Computed values

* MoO2Cl2 adsorbed on Si-terminated tetragonal MoSi2(112) precovered with 4.0 N(CH3)2 per nm², in-plane cell area 1.24 nm²: rev-vdW-DF2 (remark: the surface itself rearranges; it may split as it lands) minimum adsorbate–surface Mo–Si distance 2.54 Å, minimum Mo(ads)-Mo(surf) bond distance 3.02 Å, minimum adsorbate–surface Cl–Si distance 2.21 Å, minimum adsorbate–surface O–Si distance 1.73 Å, minimum adsorbate–surface O–Mo distance 2.09 Å, length of the longest Mo-Cl bond within the adsorbed species 2.63 Å